Simulation summary

- Mg$_4$Au$_2$In (No. 166): r²SCAN closest Mg–Au contact distance 2.71 Å, closest Mg–In contact distance 2.97 Å
- Hf$_3$NbC$_4$ (No. 65): r²SCAN closest Nb–C contact distance 2.27 Å, closest Hf–C contact distance 2.29 Å
- BaMnIn2I6 (R3): r2SCAN+U+rVV10 closest Mn–I contact distance 2.90 Å, closest Ba–I contact distance 3.38 Å, closest In–I contact distance 3.42 Å
- K2HgSnTe4 (I-42m): r2SCAN+rVV10 closest Sn–Te contact distance 2.78 Å, closest Hg–Te contact distance 2.89 Å, closest K–Te contact distance 3.61 Å
- Sr$_2$NiSi$_2$ (No. 12): r²SCAN closest Ni–Si contact distance 2.31 Å, closest Sr–Si contact distance 3.09 Å
- LaMg$_5$P$_4$ (No. 164): r²SCAN closest Mg–P contact distance 2.54 Å, closest La–P contact distance 3.07 Å
- ordered Zr$_{0.8}$Ti$_{0.2}$Ru (No. 123): r²SCAN closest Ti–Ru contact distance 2.72 Å, closest Zr–Ru contact distance 2.81 Å
- NaBeCrSe$_3$ (No. 63): r²SCAN closest Be–Se contact distance 2.20 Å, closest Cr–Se contact distance 2.55 Å, closest Na–Se contact distance 3.05 Å